Simulation summary

Q: What does r2SCAN-D4/SMD//B3LYP-D4 with 12 explicit outer waters give for the aqueous-phase ligand substitution step [Pb(H2O)6]²⁺ + NH3 ⇄ [Pb(NH3)(H2O)5]²⁺ + H2O (remark: the same calculation in ωB97M-V/SMD missed its lab check; the method's mean absolute error on like measurements is 1.9 log units)?
A: The log10 of the binding constant at 25 °C is 3.5.

Task: estimate the DLPNO-CCSD(T)/CBS//B3LYP-D4 plus ωB97M-V/SMD solvation with no outer waters result for the aqueous-phase ligand substitution step [Pd(H2O)4]²⁺ + C6H5N3 ⇄ [Pd(C6H5N3)(H2O)3]²⁺ + H2O (ligand, in any protonation state: benzotriazole) (remark: the same calculation in ωB97M-V/SMD missed its lab check; the method's mean absolute error on like measurements is 9.5 log units).
Answer: log10 of the binding constant at 25 °C 9.5

Task: estimate the LC-ωPBE-D3(BJ)/SMD//B3LYP-D4 with no outer waters result for the ligand-exchange equilibrium [Ni(C2H7NO)(H2O)4]²⁺ + C2H7NO ⇌ [Ni(C2H7NO)2(H2O)2]²⁺ + 2 H2O in water (ligand, in any protonation state: ethanolamine) (remark: the same calculation in ωB97M-V/SMD missed its lab check; the method's mean absolute error on like measurements is 8.8 log units).
Answer: log10 of the binding constant at 25 °C 7.9

Q: What does ωB97M-V/SMD//B3LYP-D4 with 12 explicit outer waters give for C2H4NO2⁻ binding to [Co(C2H4NO2)(H2O)4]⁺ in water to give [Co(C2H4NO2)2(H2O)2] with release of 2 H2O (ligand, in any protonation state: glycinate) (remark: this method missed its lab check; the method's mean absolute error on like measurements is 1.8 log units)?
A: The log10 of the binding constant at 25 °C is 5.4 and the standard Gibbs energy of reaction at 25 °C is -30.7 kJ/mol.